compound & space group & system & functional & result \\
\hline
Hf2TaAlC2 & P63/mmc & - & r2SCAN & theoretical density 11.22 g cm⁻³; energy relative to competing phases 36 meV/atom; cohesive energy (E_coh) 7.39 eV per atom; electronic density of states at the Fermi level N(EF) 0.33 per eV per atom \\
Cr2Ga2MgNiO8 & No. 5 & - & r2SCAN+U & theoretical density 5.33 g cm⁻³; energy relative to competing phases -1 meV/atom \\
SrLa4Si3O13 & P-3 & no spin & r2SCAN & theoretical density 5.25 g cm⁻³; cohesive energy (E_coh) 6.83 eV per atom \\
RbSbS3 & P21 & - & r2SCAN+rVV10 & theoretical density 3.43 g cm⁻³; energy relative to competing phases 40 meV/atom; cohesive energy (E_coh) 3.21 eV per atom \\